Simulation summary

Within rev-vdW-DF2, the neutral point defect V_Co (7-fold site) in Co₉Se₈ (No. 139) (Se-rich limit, 34-atom supercell) (remark: doubtful: it includes the strain energy of another functional's geometry) is found to have a defect formation energy of -0.1 eV. Within MACE-MPA-0 (machine-learned potential), the (101̄0) HfAu₂Al surface (No. 194) (11.4 Å slab) is found to have a surface energy of 1.7 J/m2. The point defect Bi_Cu in chalcopyrite copper indium sulfide (No. 122) (1 of 8 replaced) was studied in r2SCAN+D3(BJ), where its substitution energy equals 2.4 eV. Within r²SCAN, a neutral S vacancy (next to 3 Li, 2 Mn and 1 Sc) in Li2ScMnS4 (P2/m) (32-atom cell, from the pure elements) is found to have a defect formation energy of 1.2 eV. the (100) VIr₈ surface (No. 139) (8.1 Å slab) was studied in r²SCAN, where its density of states within about 0.2 eV of the Fermi level equals 0.967 states/eV per atom. Within SevenNet-l3i5 (machine-learned potential), a neutral Ge vacancy (5-fold site) in Ba2Ag4SnGe3 (P-4m2) (30-atom cell, from the pure elements) is found to have a defect formation energy of 0.8 eV. Within r2SCAN+rVV10, MnRhCl₆ (No. 5) (remark: doubtful: the gap is so narrow that the bands may be inverted) is found to have a mean electron mass of 2.33 m_e. Within PET-OMat-S (machine-learned potential), Ni₅SnAs₂ (No. 71) is found to have a bulk modulus of 146 GPa.